Relaxed structures from a DFT study of CH2CHCH adsorbed on Ni-terminated δ-Ni2Si(100) (axes b < a < c) precovered with 11.5 Si per nm²

They can include metastable forms and reference structures, such as a clean host or a free molecule. Learned potentials proposed many of the starting structures, and made any amorphous part.

A slab (C3H4Ni48Si36), relaxed in rev-vdW-DF2 with the first 32 atoms held:
91
Lattice="10.2355 0 0 -0.551 10.2207 0 0 0 25" pbc="T T F"
Ni 0.311 1.679 6
Ni 7.85 4.234 6
Ni 5.154 6.789 6
Ni 2.457 9.344 6
Ni 4.737 0.949 6.646
Ni 2.041 3.504 6.646
Ni 9.58 6.059 6.646
Ni 6.883 8.614 6.646
Si 9.008 0.055 6.872
Si 6.311 2.61 6.872
Si 3.615 5.165 6.872
Si 0.918 7.72 6.872
Si 2.542 1.332 7.232
Si -0.155 3.887 7.232
Si 7.384 6.443 7.232
Si 4.687 8.998 7.232
Ni 8.507 2.226 7.459
Ni 5.81 4.782 7.459
Ni 3.114 7.337 7.459
Ni 0.417 9.892 7.459
Ni 6.777 0.401 8.104
Ni 4.081 2.956 8.104
Ni 1.384 5.511 8.104
Ni 8.923 8.067 8.104
Ni 0.762 2.154 8.508
Ni 8.3 4.709 8.508
Ni 5.604 7.264 8.508
Ni 2.907 9.819 8.508
Ni 9.268 0.329 9.154
Ni 6.571 2.884 9.154
Ni 3.874 5.439 9.154
Ni 1.178 7.994 9.154
Si 5.003 1.222 9.29
Si 2.3 3.784 9.294
Si 9.848 6.336 9.289
Si 7.15 8.897 9.319
Si 8.761 2.501 9.746
Si 6.061 5.076 9.693
Si 3.372 7.608 9.704
Si 0.68 10.152 9.717
Ni 2.803 1.602 9.899
Ni 0.106 4.162 9.921
Ni 7.645 6.722 9.91
Ni 4.931 9.256 9.92
Ni 7.243 0.859 10.595
Ni 4.571 3.467 10.624
Ni 1.875 6.085 10.698
Ni 9.42 8.583 10.668
Ni 0.299 1.594 11.052
Ni 7.72 4.214 11.089
Ni 2.365 9.217 11.098
Ni 5.016 6.673 11.194
Ni 4.686 0.903 11.538
Ni 2.007 3.47 11.541
Ni 9.575 6.038 11.524
Ni 6.807 8.553 11.557
Si 6.235 2.536 11.983
Si 3.556 5.06 12.012
Si 2.485 1.252 12.134
Si 7.332 6.354 12.136
Si 8.388 10.145 12.083
Si -0.186 3.877 12.194
Si 0.81 7.684 12.194
Si 4.594 8.94 12.181
Ni 8.515 2.209 12.36
Ni 0.4 9.925 12.684
Ni 5.827 4.707 12.81
Ni 3.039 7.37 12.838
Ni 6.702 0.346 13.029
Ni 3.982 2.78 13.109
Ni 8.745 7.892 13.098
Ni 1.298 5.451 13.166
Si 5.097 6.732 13.715
Si 0.106 1.526 13.826
Si 7.786 3.995 13.839
Si 1.874 3.345 13.947
Si 4.56 0.714 14.033
Si 9.41 5.866 13.981
Si 2.234 9.25 13.983
Si 6.772 8.495 14.094
Si 8.065 1.732 14.651
Si 4.616 4.238 14.817
Si 2.875 5.979 14.754
Si 6.481 0.127 15.445
H 0.549 8.264 15.435
C 1.456 8.83 15.714
H 1.127 9.79 16.145
C 2.831 6.838 16.401
C 2.32 8.065 16.645
H 3.427 6.359 17.188
H 2.559 8.549 17.599

A slab (C3H4Ni48Si36), relaxed in rev-vdW-DF2 with the first 32 atoms held:
91
Lattice="10.2355 0 0 -0.551 10.2207 0 0 0 25" pbc="T T F"
Ni 0.311 1.679 6
Ni 7.85 4.234 6
Ni 5.154 6.789 6
Ni 2.457 9.344 6
Ni 4.737 0.949 6.646
Ni 2.041 3.504 6.646
Ni 9.58 6.059 6.646
Ni 6.883 8.614 6.646
Si 9.008 0.055 6.872
Si 6.311 2.61 6.872
Si 3.615 5.165 6.872
Si 0.918 7.72 6.872
Si 2.542 1.332 7.232
Si -0.155 3.887 7.232
Si 7.384 6.443 7.232
Si 4.687 8.998 7.232
Ni 8.507 2.226 7.459
Ni 5.81 4.782 7.459
Ni 3.114 7.337 7.459
Ni 0.417 9.892 7.459
Ni 6.777 0.401 8.104
Ni 4.081 2.956 8.104
Ni 1.384 5.511 8.104
Ni 8.923 8.067 8.104
Ni 0.762 2.154 8.508
Ni 8.3 4.709 8.508
Ni 5.604 7.264 8.508
Ni 2.907 9.819 8.508
Ni 9.268 0.329 9.154
Ni 6.571 2.884 9.154
Ni 3.874 5.439 9.154
Ni 1.178 7.994 9.154
Si 5.006 1.224 9.323
Si 2.301 3.783 9.289
Si 9.846 6.343 9.288
Si 7.152 8.9 9.325
Si 6.063 5.071 9.688
Si 3.366 7.609 9.709
Si 0.683 10.148 9.7
Si 8.754 2.494 9.756
Ni 2.801 1.599 9.906
Ni 0.099 4.159 9.908
Ni 7.64 6.723 9.916
Ni 4.929 9.251 9.926
Ni 7.227 0.862 10.602
Ni 4.587 3.453 10.629
Ni 1.848 6.071 10.645
Ni 9.437 8.592 10.691
Ni 0.269 1.541 11.069
Ni 7.681 4.185 11.137
Ni 2.319 9.187 11.148
Ni 5.017 6.65 11.186
Ni 1.978 3.44 11.523
Ni 9.53 6.025 11.493
Ni 4.65 0.859 11.573
Ni 6.801 8.532 11.556
Si 6.194 2.5 12.043
Si 3.532 5.038 11.968
Si 2.438 1.248 12.133
Si 7.278 6.326 12.139
Si 8.378 10.117 12.114
Si 10.005 3.828 12.16
Si 4.596 8.89 12.182
Si 0.759 7.645 12.253
Ni 8.489 2.179 12.377
Ni 3.03 7.263 12.799
Ni 0.357 9.915 12.8
Ni 5.778 4.69 12.853
Ni 6.718 0.301 13.033
Ni 1.207 5.415 13.01
Ni 3.943 2.798 13.112
Ni 8.723 7.808 13.1
Si 2.386 9.307 13.651
Si 7.789 4.007 13.812
Si 5.034 6.677 13.774
Si 0.077 1.549 13.876
Si 1.852 3.396 13.955
Si 4.634 0.8 14.067
Si 9.439 5.848 14.122
Si 6.758 8.445 14.109
Si 8.037 1.747 14.669
Si 2.663 5.859 14.703
Si 4.544 4.229 14.901
Si 6.497 0.1 15.464
C 9.821 5.815 16.03
C 1.938 6.785 16.145
H -0.129 4.759 16.191
H 8.865 5.982 16.55
C 0.64 6.747 16.524
H 2.596 7.501 16.654
H 0.308 7.469 17.281

A slab (C3H4Ni48Si36), relaxed in rev-vdW-DF2 with the first 32 atoms held:
91
Lattice="10.2355 0 0 -0.551 10.2207 0 0 0 25" pbc="T T F"
Ni 0.311 1.679 6
Ni 7.85 4.234 6
Ni 5.154 6.789 6
Ni 2.457 9.344 6
Ni 4.737 0.949 6.646
Ni 2.041 3.504 6.646
Ni 9.58 6.059 6.646
Ni 6.883 8.614 6.646
Si 9.008 0.055 6.872
Si 6.311 2.61 6.872
Si 3.615 5.165 6.872
Si 0.918 7.72 6.872
Si 2.542 1.332 7.232
Si -0.155 3.887 7.232
Si 7.384 6.443 7.232
Si 4.687 8.998 7.232
Ni 8.507 2.226 7.459
Ni 5.81 4.782 7.459
Ni 3.114 7.337 7.459
Ni 0.417 9.892 7.459
Ni 6.777 0.401 8.104
Ni 4.081 2.956 8.104
Ni 1.384 5.511 8.104
Ni 8.923 8.067 8.104
Ni 0.762 2.154 8.508
Ni 8.3 4.709 8.508
Ni 5.604 7.264 8.508
Ni 2.907 9.819 8.508
Ni 9.268 0.329 9.154
Ni 6.571 2.884 9.154
Ni 3.874 5.439 9.154
Ni 1.178 7.994 9.154
Si 5.007 1.223 9.324
Si 2.302 3.783 9.289
Si 9.846 6.343 9.288
Si 7.152 8.899 9.326
Si 6.063 5.071 9.689
Si 3.366 7.609 9.708
Si 0.683 10.148 9.699
Si 8.754 2.493 9.757
Ni 2.801 1.599 9.906
Ni 0.099 4.16 9.905
Ni 7.641 6.723 9.917
Ni 4.93 9.249 9.926
Ni 7.228 0.857 10.6
Ni 4.585 3.455 10.627
Ni 1.849 6.072 10.644
Ni 9.436 8.594 10.695
Ni 0.271 1.54 11.07
Ni 7.682 4.185 11.138
Ni 2.317 9.185 11.146
Ni 5.014 6.652 11.187
Ni 1.975 3.445 11.523
Ni 9.529 6.027 11.492
Ni 4.649 0.853 11.571
Ni 6.81 8.527 11.56
Si 6.191 2.498 12.037
Si 3.529 5.04 11.968
Si 2.436 1.251 12.131
Si 7.275 6.322 12.142
Si 8.38 10.114 12.123
Si 10 3.826 12.155
Si 4.602 8.885 12.182
Si 0.759 7.646 12.256
Ni 8.487 2.174 12.369
Ni 3.028 7.263 12.804
Ni 0.356 9.916 12.805
Ni 5.77 4.689 12.85
Ni 6.72 0.299 13.03
Ni 1.194 5.418 13.008
Ni 3.943 2.797 13.106
Ni 8.727 7.791 13.116
Si 2.402 9.324 13.631
Si 7.784 4.004 13.797
Si 5.029 6.673 13.781
Si 0.077 1.554 13.877
Si 1.85 3.4 13.954
Si 4.643 0.809 14.067
Si 6.755 8.441 14.109
Si 9.439 5.817 14.156
Si 8.036 1.749 14.664
Si 2.651 5.846 14.692
Si 4.528 4.221 14.899
Si 6.502 0.101 15.463
H 1.632 7.686 15.919
C 9.733 5.701 16.01
C 1.857 6.654 16.244
H 8.893 5.256 16.56
C 0.609 5.982 16.724
H 2.606 6.717 17.047
H 0.608 5.709 17.786

A slab (C3H4Ni48Si36), relaxed in rev-vdW-DF2 with the first 32 atoms held:
91
Lattice="10.2355 0 0 -0.551 10.2207 0 0 0 25" pbc="T T F"
Ni 0.311 1.679 6
Ni 7.85 4.234 6
Ni 5.154 6.789 6
Ni 2.457 9.344 6
Ni 4.737 0.949 6.646
Ni 2.041 3.504 6.646
Ni 9.58 6.059 6.646
Ni 6.883 8.614 6.646
Si 9.008 0.055 6.872
Si 6.311 2.61 6.872
Si 3.615 5.165 6.872
Si 0.918 7.72 6.872
Si 2.542 1.332 7.232
Si -0.155 3.887 7.232
Si 7.384 6.443 7.232
Si 4.687 8.998 7.232
Ni 8.507 2.226 7.459
Ni 5.81 4.782 7.459
Ni 3.114 7.337 7.459
Ni 0.417 9.892 7.459
Ni 6.777 0.401 8.104
Ni 4.081 2.956 8.104
Ni 1.384 5.511 8.104
Ni 8.923 8.067 8.104
Ni 0.762 2.154 8.508
Ni 8.3 4.709 8.508
Ni 5.604 7.264 8.508
Ni 2.907 9.819 8.508
Ni 9.268 0.329 9.154
Ni 6.571 2.884 9.154
Ni 3.874 5.439 9.154
Ni 1.178 7.994 9.154
Si 5.003 1.222 9.291
Si 2.301 3.784 9.297
Si 9.848 6.338 9.288
Si 7.151 8.898 9.322
Si 8.761 2.499 9.75
Si 6.06 5.077 9.694
Si 3.372 7.609 9.703
Si 0.681 10.151 9.712
Ni 2.802 1.6 9.903
Ni 0.106 4.162 9.918
Ni 7.644 6.723 9.912
Ni 4.931 9.255 9.919
Ni 7.24 0.859 10.595
Ni 4.574 3.465 10.625
Ni 1.874 6.087 10.692
Ni 9.424 8.588 10.672
Ni 0.297 1.581 11.057
Ni 7.71 4.207 11.095
Ni 2.36 9.214 11.097
Ni 5.009 6.671 11.204
Ni 4.685 0.902 11.537
Ni 2.002 3.459 11.541
Ni 9.566 6.037 11.52
Ni 6.802 8.552 11.557
Si 6.23 2.534 11.998
Si 3.549 5.054 12.007
Si 2.486 1.245 12.141
Si 7.324 6.35 12.138
Si 8.392 10.138 12.094
Si -0.197 3.869 12.186
Si 0.801 7.684 12.203
Si 4.589 8.941 12.181
Ni 8.513 2.199 12.358
Ni 0.412 9.917 12.714
Ni 5.817 4.708 12.822
Ni 3.03 7.372 12.842
Ni 6.703 0.344 13.028
Ni 3.98 2.781 13.112
Ni 1.278 5.446 13.125
Ni 8.735 7.891 13.097
Si 5.085 6.726 13.727
Si 0.108 1.531 13.83
Si 7.79 3.996 13.83
Si 4.56 0.713 14.031
Si 1.877 3.364 13.952
Si 9.413 5.872 13.986
Si 2.254 9.225 14.025
Si 6.765 8.495 14.095
Si 8.063 1.735 14.651
Si 2.822 5.978 14.714
Si 4.594 4.252 14.836
Si 6.48 0.131 15.444
C 1.558 8.961 15.747
H 0.945 9.812 16.076
C 2.45 6.665 16.446
C 1.647 7.922 16.595
H 3.441 6.797 16.924
H 1.971 5.844 17.008
H 1.101 7.997 17.545

A slab (Ni48Si36), relaxed in rev-vdW-DF2 with the first 32 atoms held:
84
Lattice="10.2355 0 0 -0.551 10.2207 0 0 0 25" pbc="T T F"
Ni 0.311 1.679 6
Ni 7.85 4.234 6
Ni 5.154 6.789 6
Ni 2.457 9.344 6
Ni 4.737 0.949 6.646
Ni 2.041 3.504 6.646
Ni 9.58 6.059 6.646
Ni 6.883 8.614 6.646
Si 9.008 0.055 6.872
Si 6.311 2.61 6.872
Si 3.615 5.165 6.872
Si 0.918 7.72 6.872
Si 2.542 1.332 7.232
Si -0.155 3.887 7.232
Si 7.384 6.443 7.232
Si 4.687 8.998 7.232
Ni 8.507 2.226 7.459
Ni 5.81 4.782 7.459
Ni 3.114 7.337 7.459
Ni 0.417 9.892 7.459
Ni 6.777 0.401 8.104
Ni 4.081 2.956 8.104
Ni 1.384 5.511 8.104
Ni 8.923 8.067 8.104
Ni 0.762 2.154 8.508
Ni 8.3 4.709 8.508
Ni 5.604 7.264 8.508
Ni 2.907 9.819 8.508
Ni 9.268 0.329 9.154
Ni 6.571 2.884 9.154
Ni 3.874 5.439 9.154
Ni 1.178 7.994 9.154
Si 5.007 1.225 9.316
Si 2.295 3.773 9.258
Si 9.837 6.339 9.292
Si 7.148 8.9 9.337
Si 6.076 5.065 9.679
Si 3.376 7.617 9.707
Si 0.69 10.151 9.705
Si 8.754 2.496 9.758
Ni 2.807 1.601 9.903
Ni 0.098 4.157 9.903
Ni 7.636 6.726 9.928
Ni 4.931 9.262 9.934
Ni 7.22 0.887 10.611
Ni 1.828 6.079 10.628
Ni 4.627 3.433 10.65
Ni 9.427 8.588 10.664
Ni 0.279 1.554 11.063
Ni 7.699 4.195 11.105
Ni 5.097 6.689 11.129
Ni 2.369 9.221 11.149
Ni 1.987 3.447 11.493
Ni 9.566 6.016 11.534
Ni 4.679 0.946 11.578
Ni 6.806 8.572 11.586
Si 3.564 5.079 11.799
Si 2.461 1.265 12.14
Si 6.21 2.566 12.142
Si 0.824 7.652 12.138
Si 8.403 10.148 12.071
Si -0.209 3.865 12.175
Si 7.346 6.358 12.165
Si 4.601 8.995 12.202
Ni 8.514 2.205 12.386
Ni 3.139 7.262 12.72
Ni 0.407 9.885 12.759
Ni 5.803 4.764 12.889
Ni 6.728 0.378 13.046
Ni 1.392 5.384 13.11
Ni 8.792 7.894 13.089
Ni 3.895 2.856 13.189
Si 5.215 6.864 13.663
Si 7.821 4.042 13.849
Si 2.35 9.195 13.797
Si 0.042 1.439 13.875
Si 1.715 3.225 13.889
Si 9.523 5.911 14.012
Si 4.597 0.781 14.07
Si 6.867 8.568 14.125
Si 3.641 4.984 14.374
Si 8.041 1.781 14.683
Si 2.03 6.806 14.884
Si 6.492 0.151 15.476
